Formula & Symmetry & Method & Result \\
\hline
Rb2KIrO6 & Fm-3m & r²SCAN + spin-orbit coupling & valence split off energy 0.019 eV; valence spin splitting 0.00 meV; valence spin splitting coefficient α 0.00 eV Å; conduction spin splitting 0.00 meV; conduction spin splitting coefficient α 0.00 eV Å \\
YAuTe2 & Cm & r²SCAN + spin-orbit coupling & valence split off energy 0.49 eV; valence spin splitting 47 meV; valence spin splitting coefficient α 0.30 eV Å; conduction spin splitting 4 meV \\
ReTeS & F-43m & r²SCAN + spin-orbit coupling & valence split off energy 0.46 eV; valence spin splitting 3 meV; conduction spin splitting 0.00 meV; conduction spin splitting coefficient α 0.17 eV Å \\
Ba8As5Br & I-4 & r²SCAN + spin-orbit coupling & valence split off energy 0.24 eV; valence spin splitting 23 meV; valence spin splitting coefficient α 0.24 eV Å; conduction spin splitting 0.00 meV \\